Simulation summary

Within SevenNet-l3i5 (machine-learned potential), the lead rhodium fluoride PbRhF6 [No. 148] is found to have a Voigt–Reuss–Hill shear modulus of 11.46 GPa, an aggregate Young's modulus Y (VRH) of 28.44 GPa, an elastic tensor component C11 of 28.42 GPa, an elastic tensor component C12 of 4.53 GPa, an elastic tensor component C13 of 17.30 GPa and an elastic tensor component C33 of 45.42 GPa.
Within SevenNet-0 (machine-learned potential), Ca2MgNi4Ga3 intermetallic [No. 115] is found to have a Voigt–Reuss–Hill shear modulus of 15.91 GPa, an aggregate Young's modulus Y (VRH) of 44.61 GPa, an elastic tensor component C11 of 100.4 GPa, an elastic tensor component C12 of 55.69 GPa, an elastic tensor component C13 of 72.07 GPa and an elastic tensor component C33 of 83.05 GPa.
Within MACE-MPA-0 (machine-learned potential), Ti2MnFeCu2Al2 [No. 115] is found to have a Voigt–Reuss–Hill shear modulus of 60.69 GPa, an aggregate Young's modulus Y (VRH) of 156.6 GPa, an elastic tensor component C11 of 226.8 GPa, an elastic tensor component C12 of 51.43 GPa, an elastic tensor component C13 of 98.75 GPa and an elastic tensor component C33 of 167.4 GPa.
C6H5BrN2 [No. 2] was studied in r2SCAN+D3(BJ), where its Voigt–Reuss–Hill shear modulus equals 3.03 GPa, its aggregate Young's modulus Y (VRH) equals 8.35 GPa and its isotropic Poisson ratio (VRH) equals 0.378.
Within MACE-MPA-0 (machine-learned potential), the rubidium indium bismuth iodide Rb2InBiI6 [No. 146] is found to have a Voigt–Reuss–Hill shear modulus of 3.80 GPa, an aggregate Young's modulus Y (VRH) of 10.31 GPa, an elastic tensor component C11 of 19.34 GPa, an elastic tensor component C12 of 10.93 GPa, an elastic tensor component C13 of 10.41 GPa and an elastic tensor component C33 of 11.28 GPa.
Within DFT-PBEsol, the rubidium palladium sulfide Rb2PdS2 [No. 36] is found to have a Voigt–Reuss–Hill shear modulus of 12.08 GPa, an aggregate Young's modulus Y (VRH) of 32.48 GPa, an isotropic Poisson ratio (VRH) of 0.344, a longitudinal sound velocity v_l (polycrystalline) of 3.447 km s⁻¹ and a transverse elastic wave velocity in the polycrystal of 1.680 km s⁻¹.
RhSbTe [No. 31] was studied in MACE-MPA-0 (machine-learned potential), where its Voigt–Reuss–Hill shear modulus equals 51.48 GPa, its aggregate Young's modulus Y (VRH) equals 131.8 GPa, its isotropic Poisson ratio (VRH) equals 0.280, its longitudinal sound velocity v_l (polycrystalline) equals 4.507 km s⁻¹, its transverse elastic wave velocity in the polycrystal equals 2.490 km s⁻¹ and its θ_D from elastic constants equals 288.4 K.
Within MACE-MPA-0 (machine-learned potential), Ni3Ag3Ga2 intermetallic [No. 47] (same cell size and shape as Ni3Cu3Ga2) is found to have a Voigt–Reuss–Hill shear modulus of 84.56 GPa, an aggregate Young's modulus Y (VRH) of 232.2 GPa, an isotropic Poisson ratio (VRH) of 0.373, a longitudinal sound velocity v_l (polycrystalline) of 6.142 km s⁻¹, a transverse elastic wave velocity in the polycrystal of 2.766 km s⁻¹ and a θ_D from elastic constants of 405.6 K.
Within PET-OMat-S (machine-learned potential), Lu3RuGa2Zn3 [P-62m] is found to have a Voigt–Reuss–Hill shear modulus of 33.68 GPa, an aggregate Young's modulus Y (VRH) of 88.69 GPa, an elastic tensor component C11 of 112.0 GPa, an elastic tensor component C12 of 57.44 GPa, an elastic tensor component C13 of 68.22 GPa and an elastic tensor component C33 of 115.0 GPa.
Within SevenNet-l3i5 (machine-learned potential), the calcium osmium platinum silicide CaOsPtSi2 [No. 119] is found to have a Voigt–Reuss–Hill shear modulus of 45.70 GPa, an aggregate Young's modulus Y (VRH) of 123.1 GPa, an elastic tensor component C11 of 203.3 GPa, an elastic tensor component C12 of 94.28 GPa, an elastic tensor component C13 of 105.3 GPa and an elastic tensor component C33 of 186.0 GPa.
Within PET-OMat-S (machine-learned potential), Nb4C3P [No. 166] is found to have a Voigt–Reuss–Hill shear modulus of 113.7 GPa, an aggregate Young's modulus Y (VRH) of 293.6 GPa, an elastic tensor component C11 of 396.8 GPa, an elastic tensor component C12 of 133.6 GPa, an elastic tensor component C13 of 177.3 GPa and an elastic tensor component C33 of 345.5 GPa.
Within DFT-PBEsol, FeRh4Zn2Sn intermetallic [No. 123] is found to have a Voigt–Reuss–Hill shear modulus of 88.60 GPa, an aggregate Young's modulus Y (VRH) of 232.5 GPa, an elastic tensor component C11 of 340.1 GPa, an elastic tensor component C12 of 113.3 GPa, an elastic tensor component C13 of 164.1 GPa and an elastic tensor component C33 of 294.3 GPa.